Simulation summary

oxygen vacancy near the a-SiO₂/a-InGaZnO₄ interface (model 2) (5.4 Å into the amorphous SiO2 from interface 1, total charge 0, reaction: Si-Si + HCl → Si-Cl + H-Si) was studied in DFT (r2SCAN) (remark: one path at one site in one model; may include a change elsewhere in the stack; not checked against measurements), where its formation energy of the initial state from the neutral site and gas-phase HCl equals -0.17 eV, its energy of the transition state with respect to the neutral site plus free HCl equals 1.49 eV and its final-state energy relative to the isolated neutral site and gas-phase HCl equals 0.10 eV.